DFT results

1. hexagonal LiBeAs (space group #186): HSE (remark: doubtful: it includes the strain energy of another functional's geometry) formation energy -0.57 eV per atom
2. orthorhombic K2Pd3Te4 (space group #69): r²SCAN mean atomic volume 30.5 Å^3/atom